{"compound": "Fe2Co2Al3Si", "space_group": "P4mm", "method": "DFT-PBEsol", "density [g/cm³]": 6.362, "mean distance to the nearest neighbour [Å]": 2.401, "lattice constant a [Å]": 2.803, "lattice constant c [Å]": 22.50}
{"compound": "PbFI", "system": "sheet", "method": "HSE03", "mean electron effective mass [electron masses]": 0.31}
{"compound": "AgHg2GaTe4", "space_group": "I-42m", "system": "-2.25% (001) biaxial strain", "method": "DFT-r2SCAN", "energy relative to the unstrained cell [meV/atom]": 4.654, "mean in-plane stress, positive in tension [GPa]": -1.021}
{"compound": "PdGa2F8", "space_group": "C2/m", "method": "vdW-DF3-opt1", "remark": "doubtful: it includes the strain energy of another functional's geometry", "formation energy [eV per atom]": -2.04}